Calculated properties

C₁₅H₁₅Cl₅Cu₅N₃S₃ (#8) / r²SCAN+rVV10 / conduction-band effective mass: 3.40 m_e
Cs₂Ag₂ZrS₄ (#132) / r²SCAN+rVV10 / conduction-band effective mass: 0.71 m_e
Pr3Si2O8Cl (C2/c) / r2SCAN / conduction-band effective mass: 1.00 m_e
BiMg₂FeO₆ (#146) / r²SCAN+U / conduction-band effective mass: 0.54 m_e
Li₃AuO₂ (#136) / r2SCAN / conduction-band effective mass: 1.30 m_e
CaMgSe₂ (#63) / r²SCAN+rVV10 / conduction-band effective mass: 0.47 m_e
CuBrCl4 (C2/c) / r²SCAN+rVV10 / conduction-band effective mass: 9.00 m_e
BaSr₂Ca₂F₁₀ (#139) / r2SCAN / conduction-band effective mass: 0.98 m_e
GaPBr (#166) / r²SCAN+rVV10 / conduction-band effective mass: 0.24 m_e
NaGdCu₂F₈ (#97) / r2SCAN / conduction-band effective mass: 3.70 m_e
Tl₂PaI₄Br₂ (#12) / r²SCAN+rVV10 / conduction-band effective mass: 5.60 m_e
Cd(BH₄)₂ (#102) / r2SCAN / conduction-band effective mass: 0.43 m_e
MgCdCr4Se8 (F-43m) / r2SCAN / conduction-band effective mass: 0.59 m_e
YFeSbO₆ (#149) / r²SCAN+U / conduction-band effective mass: 3.40 m_e
Ce4Y2O11 (P-4m2) / r2SCAN / conduction-band effective mass: 14.00 m_e
LiCuAl₂S₄ (#82) / r2SCAN / conduction-band effective mass: 0.43 m_e